[BEEF-vdW] CuPdV3 in I4mm, No. 107, neutral vacancy on the Cu sublattice, 25-atom simulation cell, with respect to the elemental phases (remark: doubtful: it includes the strain energy of another functional's geometry): formation energy = 0.94 eV
[r2SCAN] Ga4Pd3Y in P4/mmm, No. 123, Pd-site Ag (8-fold site), dopant: Ag, 8.33%: lattice constant a = 4.072 Å, lattice constant c = 8.780 Å, mean distance from the doped site to its 8 nearest neighbours = 2.621 Å, change in volume per atom = 0.484 %